Computed values

## intermetallic Sr4Cu2Al3(110) surface (space group C2/m, No. 12), 11.7 Å thick layer
r²SCAN results
average nearest-neighbor distance ⟨dNN⟩: 2.751 Å
height difference between the highest and lowest nuclei in the film: 10.93 Å
closest atom–atom distance: 2.316 Å